Hf₂IrPt intermetallic (Cmcm, orthorhombic); r²SCAN; spectral reflectance R(λ) at 450 nm 42 %; spectral reflectance R(λ) at 550 nm 50 %; spectral reflectance R(λ) at 633 nm 51 %; spectral reflectance R(λ) at 650 nm 52 %
Zn3Al12Ge (P4/mmm); r²SCAN; ρλ figure of merit along the worst transport axis 7.48 ×10⁻¹⁶ Ω m²
Sr₂Ga₅Al₃ intermetallic (P-4m2, tetragonal); r²SCAN; closest Ga–Al contact distance 2.55 Å; closest Ga–Ga contact distance 2.63 Å; closest Al–Al contact distance 2.66 Å; closest Sr–Ga contact distance 3.38 Å
Li2Ca (Fd-3m); r²SCAN; bulk elastic modulus 16 GPa
ScFe2Pd9 (P4/mmm); r²SCAN; modulus of rigidity 67.5 GPa; elastic modulus 180 GPa; Poisson's ratio ν 0.33; D_calc 10.4 g cm⁻³; bulk modulus 177 GPa; Ranganathan–Ostoja-Starzewski anisotropy index 0.83
niobium selenide NbSe₄ (P4/mcc, tetragonal); r²SCAN; interband part of Im ε(ω) at a photon energy of 3 eV 12; interband part of Im ε(ω) at a photon energy of 5 eV 11
strontium lanthanum palladium germanide SrLa₂Pd₄Ge₄ (Immm, orthorhombic); r²SCAN; V_zz at the Sr nucleus -1.26 ×10²¹ V/m²; EFG asymmetry parameter η at the Sr site 0.65; magnitude of the Sr quadrupole coupling constant 9.30 MHz; position of the highest-frequency peak in the strontium NQR spectrum 1.50 MHz; V_zz at the La nucleus 4.35 ×10²¹ V/m²; EFG asymmetry parameter η at the La site 0.70
HfMoSn intermetallic (I4mm, tetragonal); r²SCAN; elastic constant C11 251 GPa; elastic constant C12 104 GPa; elastic constant C13 108 GPa; elastic constant C33 268 GPa; elastic constant C44 91.1 GPa; elastic constant C66 102 GPa
Ba4PdAg3 (Pmm2); r²SCAN; number of 5p electrons per barium atom in filled states 6.0; centre of gravity of the occupied Ba 5p states with respect to the Fermi energy -14.37 eV; number of 4d electrons per palladium atom in filled states 9.7; centre of gravity of the occupied Pd 4d states with respect to the Fermi energy -2.47 eV; number of 4d electrons per silver atom in filled states 9.9; centre of gravity of the occupied Ag 4d states with respect to the Fermi energy -5.00 eV
barium strontium platinum oxide BaSrPtO₄ (I4mm, tetragonal); HSE06; theoretical VBM–CBM gap 0.88 eV
Ta₂V₃Pt intermetallic (P6₃/mmc, hexagonal); r²SCAN; intraband plasma frequency 3.21 eV; rms Fermi velocity ⟨v_F²⟩^(1/2) 2.75 ×10⁵ m/s; ρ_0λ product 13.9 ×10⁻¹⁶ Ω m²; plasma frequency along the direction where it is lowest 2.80 eV; largest principal plasma frequency 3.90 eV; resistivity–mean free path product along the best axis 9.77 ×10⁻¹⁶ Ω m²
samarium dysprosium nitride Sm₅DyN₆ (C2/m, monoclinic); r2SCAN shifted to the HSE06 gap (remark: 4f levels left out); theoretical optical absorption onset relative to E_g 0.24 eV; direct absorption onset at α = 10 μm⁻¹ 0.97 eV; absorption coefficient at 589 nm from direct transitions 23 per μm; ideal solar cell efficiency η (thickness L = 0.5 μm, direct absorption) 19.1 %
Pb₂HgO₂(SO₄) (C2, monoclinic); r²SCAN; theoretical VBM–CBM gap 3.03 eV
Al₂TeSe₂ (I4₁md, tetragonal); r2SCAN+rVV10; rate of change of the band gap with pressure -9.9 meV/GPa; theoretical dE_g/d ln V 0.28 eV; bulk modulus 28.1 GPa
GdYCu₂O₂Se₂ (P4mm, tetragonal); r²SCAN; net spin moment 0.00 Bohr magnetons per atom
FeGeSe (P2₁/c, monoclinic); r²SCAN; r2SCAN band gap without spin-orbit coupling 0.52 eV